compound; space group; case; method; remark; surface energy [J/m²]
Ni4AgAl5; P4/mmm, No. 123; (110) surface, 8.1 Å thick layer; DFT (PBEsol); -; 1.63
Y6FeSn2; P-62m, No. 189; (10-10) surface, 7.0 Å thick layer; PBEsol+SOC; -; 1.18
ScCo2ZnGe2; P-3m1; (11-20) surface, 7.9 Å film; hybrid DFT (HSE06); doubtful: it includes the strain energy of another functional's geometry; 1.68
ZnTiO3; Cmc21, No. 36; (010) surface, 13.7 Å thick layer; rigid-ion Morse (force field); -; 1.38
Sc2SiSe; Cmcm; (001) surface, 3.7 Å film; hybrid DFT (HSE06); doubtful: it includes the strain energy of another functional's geometry; 1.25
RuRhZnSn; F-43m, No. 216; (110) surface, 6.5 Å thick layer; PET-OMAD-S (machine-learned potential); -; 1.64
TaNi4Ga; C2/m, No. 12; (100) surface, 4.2 Å thick layer; optB88-vdW; doubtful: it includes the strain energy of another functional's geometry; 2.12
Sc3RuAl3Sn2; P-62m, No. 189; (10-10) surface, 18.0 Å thick layer; DFT (r2SCAN); -; 1.19
Tl2Te3; C2/c, No. 15; (010) surface, 6.5 Å thick layer; DFT (r2SCAN); -; 0.19
In3Al2NP4; Cm, No. 8; (010) surface, 7.8 Å thick layer; HSE12+SOC; doubtful: it includes the strain energy of another functional's geometry; 0.80
SrPt2CuGa; I-4m2, No. 119; (100) surface, 6.3 Å thick layer; MS-PBEl; doubtful: it includes the strain energy of another functional's geometry; 1.01
SrMg5In2; Immm; (010) surface, 13.0 Å film; r2SCAN+D3(BJ); -; 0.79
Ti3Ge; Cmcm, No. 63; (110) surface, 10.0 Å thick layer; MACE-MPA-0 (machine-learned potential); -; 2.00
NiCu4; I4/m, No. 87; (110) surface, 7.9 Å thick layer; DFT (LDA); doubtful: it includes the strain energy of another functional's geometry; 2.25
V5Ir; Cmmm; (100) surface, 6.4 Å film; DFT (r2SCAN); -; 2.95
Ti2PtSi2; P4/mbm, No. 127; (100) surface, 12.4 Å thick layer; PET-MAD-S 1.6 (machine-learned potential); -; 2.10
Y2LuScO6; P21/c, No. 14; (010) surface, 10.9 Å thick layer; r2SCAN+D3(BJ)-ATM; -; 1.67
Co2ZnAl3; P4/mmm, No. 123; (110) surface, 4.0 Å thick layer; SevenNet-0 (machine-learned potential); -; 1.69
Ti4C2PSe; P-6m2; (11-20) surface, 8.0 Å film; SOGGA; doubtful: it includes the strain energy of another functional's geometry; 2.44
Ba4InO; I41/a, No. 88; (001) surface, 18.0 Å thick layer; r2SCAN+rVV10; -; 0.43
Ti2VSi2Ge; Cmmm, No. 65; (010) surface, 6.4 Å thick layer; optB88-vdW; doubtful: it includes the strain energy of another functional's geometry; 1.24
LaPt2ZnSi; P4/nmm; (100) surface, 8.4 Å film; PET-MAD-S 1.6 (machine-learned potential); -; 1.24
Cs2CeCl6; Fm-3m; (111) surface, 12.2 Å film; optB88-vdW; -; 0.18
PbF3; Fm-3m, No. 225; (001) surface, 13.5 Å thick layer; r2SCAN+rVV10+SOC; -; 0.21